Compound & System & Functional & Remark & Result \\
\hline
amorphous SiO2 surface with an OH density of 4.1 nm⁻² & reaction Mo(CO)6 → Mo(CO)5* + CO at a full inhibitor layer of HCOOH (bound by HCOOH + OH* → CHO2* + H2O; 4.1 per nm²), less one molecule per cell,, 1.45 nm² periodic slab, gas held at 10 Pa & transition-state theory on HSE06-D3(BJ)//r²SCAN+rVV10 & not checked against measurements; one patch of a glass that a learned potential made; the slab has a lower form; with estimated vibrations & log₁₀ of the net reaction rate per surface site (s⁻¹) at 150 °C, side reactions ignored -12.5; log₁₀ of the net reaction rate per surface site (s⁻¹) at 250 °C, side reactions ignored -10.0; log₁₀ of the net reaction rate per surface site (s⁻¹) at 350 °C, side reactions ignored -8.3 \\
clean Pt(111) surface & reaction HfCl4 → HfCl3* + Cl* at a full inhibitor layer of aniline (bound by aniline → aniline*; 1.8 per nm²), 1.67 nm² periodic slab, gas held at 10 Pa & transition-state theory on optB88-vdW//r²SCAN+rVV10 & not checked against measurements; from a constrained structure, not a true saddle; the product can fall back, so it assumes a further step that takes 1 s; the top may be a constrained point on the way into the layer; with estimated vibrations & log₁₀ of the net reaction rate per surface site (s⁻¹) at 150 °C, side reactions ignored 4.1; log₁₀ of the net reaction rate per surface site (s⁻¹) at 250 °C, side reactions ignored 3.8; log₁₀ of the net reaction rate per surface site (s⁻¹) at 350 °C, side reactions ignored 1.5 \\
germanium (100) surface, 2×1 dimer reconstruction, with one hydrogen atom on each dimer atom & reaction Ge-H* + SiH3Cl → Ge-SiH2Cl* + H2, 1.28 nm² periodic slab, gas held at 10 Pa & transition-state theory on r²SCAN+rVV10 & this method missed its lab check on sticking probabilities; with estimated vibrations & log₁₀ of the net reaction rate per surface site (s⁻¹) at 150 °C, side reactions ignored -18.5; log₁₀ of the net reaction rate per surface site (s⁻¹) at 250 °C, side reactions ignored -14.8; log₁₀ of the net reaction rate per surface site (s⁻¹) at 350 °C, side reactions ignored -12.2; log₁₀ of the net reaction rate per surface site (s⁻¹) at 450 °C, side reactions ignored -10.3 \\
amorphous Si3N4 film surface with NH2 and NH site densities of 4.3 and 4.3 nm⁻², respectively & reaction NH2* + Si(OH)(OtBu)3 → C12H27O4Si* + NH3 (Si(OH)(OtBu)3 = tris(tert-butoxy)(hydroxy)silane), 1.16 nm² periodic slab, gas held at 10 Pa & transition-state theory on optB88-vdW//r²SCAN+rVV10 & r2SCAN+rVV10 missed its lab check on sticking probabilities; a lower path may exist; crowded by its periodic images; its edge-sharing tetrahedra may be unusually reactive; one patch of a glass that a learned potential made; the slab has a lower form; with estimated vibrations & log₁₀ of the net reaction rate per surface site (s⁻¹) at 150 °C, side reactions ignored -2.8; log₁₀ of the net reaction rate per surface site (s⁻¹) at 250 °C, side reactions ignored -0.5; log₁₀ of the net reaction rate per surface site (s⁻¹) at 350 °C, side reactions ignored -0.9; log₁₀ of the net reaction rate per surface site (s⁻¹) at 450 °C, side reactions ignored -1.4 \\
amorphous Al2O3 surface with an OH density of 7.2 nm⁻² & reaction AlMe3 → AlMe2* + Me* (AlMe3 = trimethylaluminium) at a full inhibitor layer of bis(dimethylamino)dimethylsilane (bound by SiMe2(NMe2)2 + H* → SiC4H12N* + C2H7N; 1.8 per nm²), less one molecule per cell,, 1.11 nm² periodic slab, gas held at 10 Pa & transition-state theory on optB88-vdW//r²SCAN+rVV10 & not checked against measurements; one patch of a glass that a learned potential made; the product can fall back, so it assumes a further step that takes 1 s; the slab has a lower form; with estimated vibrations & log₁₀ of the net reaction rate per surface site (s⁻¹) at 150 °C, side reactions ignored 1.3; log₁₀ of the net reaction rate per surface site (s⁻¹) at 250 °C, side reactions ignored 1.0; log₁₀ of the net reaction rate per surface site (s⁻¹) at 350 °C, side reactions ignored -0.5 \\
clean Mo(110) surface & reaction Mo(CO)6 → Mo(CO)5* + CO* at a full inhibitor layer of hexafluoroacetylacetone (enol) (bound by Hhfac → C5HO2F6* + ½ H2; 2.6 per nm²), less one molecule per cell,, 1.54 nm² periodic slab, gas held at 10 Pa & transition-state theory on optB88-vdW//r²SCAN+rVV10 & not checked against measurements; from a constrained structure, not a true saddle; the top may be a constrained point on the way into the layer; with estimated vibrations & log₁₀ of the net reaction rate per surface site (s⁻¹) at 150 °C, side reactions ignored 4.0; log₁₀ of the net reaction rate per surface site (s⁻¹) at 250 °C, side reactions ignored 3.2; log₁₀ of the net reaction rate per surface site (s⁻¹) at 350 °C, side reactions ignored 2.5 \\
amorphous WO3 with 4.1 OH per nm² (a model of tungsten's native oxide) & reaction O-H* + MoO2Cl2 → O-MoO2Cl* + HCl, 1.46 nm² cell, gas at 10 Pa & transition-state theory on ωB97M-V//r²SCAN+rVV10 & r2SCAN+rVV10 missed its lab check on sticking probabilities; a lower path may exist; one patch of a glass that a learned potential made; other bonds change too & log₁₀ of the net reaction rate per surface site (s⁻¹) at 150 °C, side reactions ignored 1.7; log₁₀ of the net reaction rate per surface site (s⁻¹) at 250 °C, side reactions ignored 1.2; log₁₀ of the net reaction rate per surface site (s⁻¹) at 350 °C, side reactions ignored 0.8; log₁₀ of the net reaction rate per surface site (s⁻¹) at 450 °C, side reactions ignored 0.6 \\
clean W(110) surface & reaction Hf(OiPr)4 → C12H27HfO4* + H* (by C-H scission; Hf(OiPr)4 = tetraisopropoxohafnium) at a full inhibitor layer of acetic acid (bound by AcOH → C2H3O2* + ½ H2; 7.4 per nm²), less one molecule per cell,, 1.48 nm² periodic slab, gas held at 10 Pa & transition-state theory on rev-vdW-DF2//r²SCAN+rVV10 & not checked against measurements; assumes that the H is carried off; with estimated vibrations & log₁₀ of the net reaction rate per surface site (s⁻¹) at 150 °C, side reactions ignored -28.6; log₁₀ of the net reaction rate per surface site (s⁻¹) at 250 °C, side reactions ignored -24.4; log₁₀ of the net reaction rate per surface site (s⁻¹) at 350 °C, side reactions ignored -21.5 \\
clean TiN(100) surface & reaction SiH3(NSi2H6) → SiH2(NSi2H6)* + H*, 1.16 nm² periodic slab, gas held at 10 Pa & transition-state theory on r²SCAN+rVV10 & this method missed its lab check on sticking probabilities; assumes that the H is carried off; with estimated vibrations & log₁₀ of the net reaction rate per surface site (s⁻¹) at 150 °C, side reactions ignored 2.8; log₁₀ of the net reaction rate per surface site (s⁻¹) at 250 °C, side reactions ignored 4.2; log₁₀ of the net reaction rate per surface site (s⁻¹) at 350 °C, side reactions ignored 4.2; log₁₀ of the net reaction rate per surface site (s⁻¹) at 450 °C, side reactions ignored 3.7 \\
bare Ru(0001) & reaction AlEt3 → AlEt2* + Et* (AlEt3 = triethylaluminium) at a full inhibitor layer of aniline (bound by aniline → C6H6N* + ½ H2; 1.9 per nm²), less one molecule per cell,, 1.57 nm² cell, gas at 10 Pa & transition-state theory on r²SCAN+rVV10 & not checked against measurements; an unconfirmed saddle; the product can fall back, so it assumes a further step that takes 1 s; with estimated vibrations & log₁₀ of the net reaction rate per surface site (s⁻¹) at 150 °C, side reactions ignored 2.3; log₁₀ of the net reaction rate per surface site (s⁻¹) at 250 °C, side reactions ignored 1.8; log₁₀ of the net reaction rate per surface site (s⁻¹) at 350 °C, side reactions ignored 1.6 \\
amorphous TiO2 with 4.1 OH per nm² & reaction O-H* + TiCl4 → O-TiCl3* + HCl at a full inhibitor layer of butanethiol (bound by BuSH + OH* → C4H9S* + H2O; 2.7 per nm²), less one molecule per cell,, 1.46 nm² cell, gas at 10 Pa & transition-state theory on r²SCAN+rVV10 & not checked against measurements; a higher saddle may lie on the way; an unconfirmed saddle; one patch of a glass that a learned potential made; with estimated vibrations & log₁₀ of the net reaction rate per surface site (s⁻¹) at 150 °C, side reactions ignored 1.7; log₁₀ of the net reaction rate per surface site (s⁻¹) at 250 °C, side reactions ignored 3.8; log₁₀ of the net reaction rate per surface site (s⁻¹) at 350 °C, side reactions ignored 4.1 \\
clean Cu(111) surface & reaction HfCp(NMe2)3 → C11H22HfN3* + H* (by C-H scission; HfCp(NMe2)3 = (cyclopentadienyl)tris(dimethylamido)hafnium) at a full inhibitor layer of 1-hexyne (bound by BuCCH → C6H9* + ½ H2; 6.1 per nm²), less one molecule per cell,, 1.48 nm² periodic slab, gas held at 10 Pa & transition-state theory on rev-vdW-DF2//r²SCAN+rVV10 & not checked against measurements; a surface atom is drawn up, over an unknown barrier; from a constrained structure, not a true saddle; the final products' energy is unknown; with estimated vibrations & log₁₀ of the net reaction rate per surface site (s⁻¹) at 150 °C, side reactions ignored -34.0; log₁₀ of the net reaction rate per surface site (s⁻¹) at 250 °C, side reactions ignored -28.0; log₁₀ of the net reaction rate per surface site (s⁻¹) at 350 °C, side reactions ignored -23.9 \\
amorphous MoO3 slab with a surface OH density of 4.1 per nm², modeling the native oxide on molybdenum & reaction OH* + BuPO3H2 → O2P(OH)Bu* + H2O (BuPO3H2 = butylphosphonic acid), 1.46 nm² periodic slab, gas held at 10 Pa & transition-state theory on rev-vdW-DF2//r²SCAN+rVV10 & this method missed its lab check on sticking probabilities; a higher saddle may lie on the way; no saddle was found; one patch of a glass that a learned potential made; the path is probably at a poor site & log₁₀ of the net reaction rate per surface site (s⁻¹) at 150 °C, side reactions ignored -0.8; log₁₀ of the net reaction rate per surface site (s⁻¹) at 250 °C, side reactions ignored 1.8; log₁₀ of the net reaction rate per surface site (s⁻¹) at 350 °C, side reactions ignored 1.7; log₁₀ of the net reaction rate per surface site (s⁻¹) at 450 °C, side reactions ignored 1.4 \\
(0001) face of 4H-SiC with a single hydrogen atom on every outermost silicon & reaction Si-H* + Ru(EtCp)2 → Si-Ru(EtCp)* + EtCpH (Ru(EtCp)2 = bis(ethylcyclopentadienyl)ruthenium), 0.98 nm² periodic slab, gas held at 10 Pa & transition-state theory on optB88-vdW//r²SCAN+rVV10 & r2SCAN+rVV10 missed its lab check on sticking probabilities; a lower path may exist; crowded by its periodic images; on the hexagonally stacked one of this polytype's two terraces; the saddle covers only part of the step; the saddle may be that of another motion & log₁₀ of the net reaction rate per surface site (s⁻¹) at 150 °C, side reactions ignored -29.3; log₁₀ of the net reaction rate per surface site (s⁻¹) at 250 °C, side reactions ignored -23.8; log₁₀ of the net reaction rate per surface site (s⁻¹) at 350 °C, side reactions ignored -20.0; log₁₀ of the net reaction rate per surface site (s⁻¹) at 450 °C, side reactions ignored -17.3 \\
amorphous HfO2 surface with an OH density of 6.7 nm⁻² & reaction O-H* + HfCp(NMe2)3 → O-Hf(C5H5)(NMe2)2* + HNMe2 (HfCp(NMe2)3 = (cyclopentadienyl)tris(dimethylamido)hafnium) at a full inhibitor layer of CF3COOH (bound by CF3COOH + OH* → C2O2F3* + H2O; 4.2 per nm²), 1.19 nm² periodic slab, gas held at 10 Pa & transition-state theory on HSE06-D3(BJ)//r²SCAN+rVV10 & not checked against measurements; a surface atom is drawn up, over an unknown barrier; an unconfirmed saddle; one patch of a glass that a learned potential made; with estimated vibrations & log₁₀ of the net reaction rate per surface site (s⁻¹) at 150 °C, side reactions ignored -18.1; log₁₀ of the net reaction rate per surface site (s⁻¹) at 250 °C, side reactions ignored -15.6; log₁₀ of the net reaction rate per surface site (s⁻¹) at 350 °C, side reactions ignored -13.8 \\
hydroxylated monoclinic ZrO2(-111), with 4.5 bridging OH per nm² & reaction C4H9S* + H* → BuSH at a full inhibitor layer of butanethiol (bound by BuSH + OH* → C4H9S* + H2O; 3.0 per nm²), 1.33 nm² cell & transition-state theory on optB88-vdW//r²SCAN+rVV10 & r2SCAN+rVV10 missed its lab check on layers' densities and losses; the loss may only thin the layer & log₁₀ of the net reaction rate per surface site (s⁻¹) at 150 °C, side reactions ignored -2.9; log₁₀ of the net reaction rate per surface site (s⁻¹) at 250 °C, side reactions ignored 1.2; log₁₀ of the net reaction rate per surface site (s⁻¹) at 350 °C, side reactions ignored 4.0; log₁₀ of the net reaction rate per surface site (s⁻¹) at 450 °C, side reactions ignored 5.9 \\